When Ag3AuSn4Sb4 (Pc) is calculated with DFT-r2SCAN (remark: doubtful: it includes the strain energy of another functional's geometry), the enthalpy of mixing ΔH_mix from the Pbca end members AuSnSb and AgSnSb is 32.31 meV atom⁻¹.